Simulation summary

| Crystal | Symmetry | Case | Functional | Density of states within about 0.4 eV of the Fermi level [states/eV per atom] |
|---|---|---|---|---|
| thorium iron germanide (ThFe2Ge2) | I4/mmm | - | r²SCAN | 0.682 |
| TaWSe4 | P-6m2 | neutral Ta vacancy, 24-atom cell | r2SCAN+rVV10 | 0.267 |
| Ta3Cu intermetallic | Pm-3n | neutral Ta-on-Cu antisite (Ta_Cu), 32-atom host supercell | HLE17 | 1.037 |
| LaScPd6 intermetallic | P4/mmm | - | OFR2 | 0.525 |
| MoPAs | C2/m | Te incorporated on the P sublattice (Te_P), sublattice concentration 1/12 | optB88-vdW | 0.362 |
| layered perovskite Sr2RuO4 | - | - | BLYP | 0.479 |
| ZrTi3V2C6 | C2/m | Pb substituting for V, 1 in 6 | HSE | 0.223 |
| molybdenum phosphide (MoP2) | Cmc2_1 | Sb incorporated on the Mo sublattice (Sb_Mo), sublattice concentration 1/12 | SG4 | 0.269 |